Simulation summary

With DFT-r2SCAN, we obtain for Ni₂MnSc (P4/mmm) a calculated band gap of 0.00 eV.

With DFT-HSE06, we obtain for Sn2GeTe3 (P31) a calculated band gap of 0.72 eV.

Calculations on Ni₃K₄F₁₀ (I4/mmm) with r2SCAN+U yield a calculated band gap of 5.13 eV.

Calculations on Mo₄Sc₃Li₃S₁₄ (P1) with DFT-HSE06 yield a calculated band gap of 0.52 eV.

With DFT-r2SCAN, we obtain for ZrC7 (P-43m) a calculated band gap of 0.45 eV.

Calculations on NiCs₂Te₂ (Pbam) with DFT-HSE06 yield a calculated band gap of 1.86 eV.

With DFT-HSE06, we obtain for WHfCs₂B₂O₉ (Pna2₁) a calculated band gap of 5.66 eV.

With DFT-HSE06, we obtain for InCd₂AsS₂ (Cmc2₁) a calculated band gap of 0.96 eV.